With RPBE, we obtain for the point defect Mo(Co) in hexagonal Cr3Co3Ir2 in #187 (1 out of 9) (remark: doubtful: it includes the strain energy of another functional's geometry) a substitution energy of 0.04 eV.

Calculations on Ge substituting for As in Ag3As in P63cm (1 in 6) with PET-OMat-S (machine-learned potential) yield a substitution energy of -0.02 eV.

Calculations on the point defect P(Se) (site 1 of 2) in trigonal Mo2SSe2Te in #156 (1 out of 8) with rVV10 (remark: doubtful: it includes the strain energy of another functional's geometry) yield a substitution energy of 1.03 eV.

Calculations on the point defect Ni(Cu) in sulvanite-type copper tantalum sulfide (1 out of 12) with DFT-PBE (remark: doubtful: it includes the strain energy of another functional's geometry) yield a substitution energy of 0.49 eV.